| Compound | Space group | System | Functional | Result |
|---|---|---|---|---|
| ordered RhIn$_{0.5}$Al$_{0.5}$ | Fm$\bar{3}$m | (3 3 1) facet | r²SCAN+rVV10 | work function 4.6 eV |
| Ag1 Cu3 I4 | Pmn2$_1$ | - | r²SCAN | modulus of rigidity 12 GPa; Young's modulus 32 GPa |
| Ba2 O8 Si3 | P2$_1$/c | - | r²SCAN | calculated min. direct gap 4.96 eV |
| C1 Cr2 V1 | Cmcm | - | r²SCAN | calculated band-gap energy 0.0 eV |